Simulation summary

When gaseous CMe2 (name: dimethylcarbon) is calculated with CCSD(T)//ωB97X-D3(BJ) (remark: a ground state's spin is unsure), the electron affinity (adiabatic) is 0.32 eV.
When gaseous SbCl(OMe) (name: chloro(methoxo)antimony) is calculated with ωB97M-V//ωB97X-D3(BJ) (remark: not checked against measurements), the electron affinity (adiabatic) is 1.54 eV.
When gaseous CH2=C=O (name: ketene) is calculated with CCSD(T)//ωB97X-D3(BJ) (remark: the ion is at best metastable), the electron affinity (adiabatic) is -0.32 eV.
We ran PBE0-D3(BJ)//ωB97X-D3(BJ) on gaseous MoH (name: molybdenum monohydride) (remark: not checked against measurements; a ground state's spin is unsure) and found that its electron affinity (adiabatic) is 0.35 eV and its anion vertical electron detachment energy (VEDE) is 0.36 eV.
We ran r2SCAN-D4//ωB97X-D3(BJ) on gaseous SeCl2 (name: selenium dichloride) (remark: this method's mean absolute error is over its lab check's limit) and found that its electron affinity (adiabatic) is 2.59 eV.
We ran PBE0-D3(BJ)//ωB97X-D3(BJ) on gaseous CH2=CHCN (name: acrylonitrile) (remark: this method's mean absolute error is over its lab check's limit; more diffuse functions might bind the anion more; the ion is at best metastable; a dipole-bound anion wouldn't show in this basis) and found that its electron affinity (adiabatic) is 0.13 eV.
When gaseous Si(NMe2) (name: (dimethylamido)silicon) is calculated with r2SCAN-D4//ωB97X-D3(BJ) (remark: not checked against measurements; a ground state's spin is unsure), the electron affinity (adiabatic) is 0.29 eV and the anion vertical electron detachment energy (VEDE) is 0.47 eV.
We ran ωB97M-V//ωB97X-D3(BJ) on gaseous Hf(OEt)4 (name: tetraethoxohafnium) (remark: not checked against measurements; the ion is at best metastable) and found that its electron affinity (adiabatic) is -0.73 eV and its anion vertical electron detachment energy (VEDE) is 1.13 eV.
We ran PBE0-D3(BJ)//ωB97X-D3(BJ) on gaseous TiI2 (name: titanium diiodide) (remark: not checked against measurements; a ground state's spin is unsure) and found that its electron affinity (adiabatic) is 1.71 eV.
When gaseous (CH3)2CCHO is calculated with ωB97M-V//ωB97X-D3(BJ) (remark: not checked against measurements), the electron affinity (adiabatic) is 1.36 eV.
We ran ωB97M-V//ωB97X-D3(BJ) on gaseous AlH2Et (name: ethyldihydridoaluminium) (remark: not checked against measurements) and found that its electron affinity (adiabatic) is 0.11 eV and its anion vertical electron detachment energy (VEDE) is 0.76 eV.
When gaseous Ni(CO)3(thf) (name: tricarbonyl(tetrahydrofuran)nickel) is calculated with PBE0-D3(BJ)//ωB97X-D3(BJ) (remark: not checked against measurements), the adiabatic electron affinity (AEA) with the anion as a loose complex of fragments is 1.14 eV and the vertical detachment energy (VDE) of the anion as a loosely bound fragment complex is 1.52 eV.
When gaseous Hf(MeCp)Me(OMe) (name: methoxo(methyl)(methylcyclopentadienyl)hafnium) is calculated with ωB97M-V//ωB97X-D3(BJ) (remark: not checked against measurements; more diffuse functions might bind the anion more), the electron affinity (adiabatic) is 0.11 eV and the anion vertical electron detachment energy (VEDE) is 0.14 eV.
We ran B2GP-PLYP-D3(BJ)//ωB97X-D3(BJ) on gaseous Li(OH) (name: hydroxolithium) (remark: not checked against measurements; more diffuse functions might bind the anion more) and found that its electron affinity (adiabatic) is 0.22 eV and its anion vertical electron detachment energy (VEDE) is 0.21 eV.
When gaseous PH2(CF3) (name: (trifluoromethyl)phosphine) is calculated with r2SCAN-D4//ωB97X-D3(BJ) (remark: not checked against measurements; the ion is at best metastable), the electron affinity (adiabatic) is -0.43 eV and the anion vertical electron detachment energy (VEDE) is 1.22 eV.
When gaseous ZnH(OEt) (name: ethoxohydridozinc) is calculated with PBE0-D3(BJ)//ωB97X-D3(BJ) (remark: not checked against measurements; the ion is at best metastable), the electron affinity (adiabatic) is 0.00 eV and the anion vertical electron detachment energy (VEDE) is 0.88 eV.
When gaseous CHCl3 (name: trichloromethane) is calculated with PBE0-D3(BJ)//ωB97X-D3(BJ) (remark: not checked against measurements), the adiabatic electron affinity (AEA) with the anion as a loose complex of fragments is 1.07 eV and the vertical detachment energy (VDE) of the anion as a loosely bound fragment complex is 3.80 eV.
We ran r2SCAN-D4//ωB97X-D3(BJ) on gaseous MnCp2 (name: bis(cyclopentadienyl)manganese) (remark: not checked against measurements; the double hybrid and the other functionals disagree; a ground state's spin is unsure) and found that its electron affinity (adiabatic) is 0.72 eV.
When gaseous Hf(MeCp) (name: (methylcyclopentadienyl)hafnium) is calculated with r2SCAN-D4//ωB97X-D3(BJ) (remark: not checked against measurements; a ground state's spin is unsure; more diffuse functions might bind the anion more), the electron affinity (adiabatic) is 0.51 eV and the anion vertical electron detachment energy (VEDE) is 0.48 eV.
We ran B2GP-PLYP-D3(BJ)//ωB97X-D3(BJ) on gaseous MoCl (name: molybdenum monochloride) (remark: not checked against measurements; a ground state's spin is unsure) and found that its electron affinity (adiabatic) is 1.08 eV and its anion vertical electron detachment energy (VEDE) is 1.27 eV.
When gaseous Te(OSiMe3) (name: (trimethylsiloxo)tellurium) is calculated with ωB97M-V//ωB97X-D3(BJ) (remark: not checked against measurements), the electron affinity (adiabatic) is 2.00 eV.
When gaseous Mo(CO)6 (name: hexacarbonylmolybdenum) is calculated with PBE0-D3(BJ)//ωB97X-D3(BJ) (remark: not checked against measurements), the electron affinity (adiabatic) is 0.60 eV and the anion vertical electron detachment energy (VEDE) is 1.55 eV.
When gaseous AsH(OiPr) (name: hydrido(isopropoxo)arsenic) is calculated with ωB97M-V//ωB97X-D3(BJ) (remark: not checked against measurements), the electron affinity (adiabatic) is 1.04 eV.
When gaseous SOF3 (name: trifluorooxosulfur) is calculated with ωB97M-V//ωB97X-D3(BJ), the electron affinity (adiabatic) is 4.34 eV.
We ran B2GP-PLYP-D3(BJ)//ωB97X-D3(BJ) on gaseous GaMe(PH3) (name: methyl(phosphine)gallium) (remark: not checked against measurements; a structure keeps a stray imaginary mode; more diffuse functions might bind the anion more; the ion is at best metastable) and found that its electron affinity (adiabatic) is -0.09 eV and its anion vertical electron detachment energy (VEDE) is 0.09 eV.
We ran CCSD(T)//ωB97X-D3(BJ) on gaseous SiF(OH) (name: fluoro(hydroxo)silicon) (remark: not checked against measurements; more diffuse functions might bind the anion more; the ion is at best metastable) and found that its electron affinity (adiabatic) is -0.09 eV and its anion vertical electron detachment energy (VEDE) is 0.16 eV.
When gaseous In(OMe) (name: methoxoindium) is calculated with PBE0-D3(BJ)//ωB97X-D3(BJ) (remark: not checked against measurements; more diffuse functions might bind the anion more), the electron affinity (adiabatic) is 0.22 eV and the anion vertical electron detachment energy (VEDE) is 0.27 eV.
We ran PBE0-D3(BJ)//ωB97X-D3(BJ) on gaseous SiF3(Me-amd) (name: (N,N'-dimethylacetamidinato)trifluorosilane) (remark: not checked against measurements; the ion is at best metastable; a dipole-bound anion wouldn't show in this basis) and found that its electron affinity (adiabatic) is -0.01 eV.
We ran PBE0-D3(BJ)//ωB97X-D3(BJ) on gaseous GaMe2(NH2) (name: amidodimethylgallium) (remark: not checked against measurements; the ion is at best metastable) and found that its electron affinity (adiabatic) is -0.26 eV and its anion vertical electron detachment energy (VEDE) is 0.46 eV.
When gaseous Si2HCl5 (name: pentachlorodisilane) is calculated with PBE0-D3(BJ)//ωB97X-D3(BJ) (remark: this method's mean absolute error is over its lab check's limit), the electron affinity (adiabatic) is 1.18 eV.
When gaseous ZnEt(SiMe3) (name: ethyl(trimethylsilyl)zinc) is calculated with PBE0-D3(BJ)//ωB97X-D3(BJ) (remark: not checked against measurements; the ion is at best metastable), the electron affinity (adiabatic) is -0.17 eV and the anion vertical electron detachment energy (VEDE) is 0.39 eV.
When gaseous SeF4 (name: selenium tetrafluoride) is calculated with PBE0-D3(BJ)//ωB97X-D3(BJ) (remark: this method's mean absolute error is over its lab check's limit), the electron affinity (adiabatic) is 2.36 eV.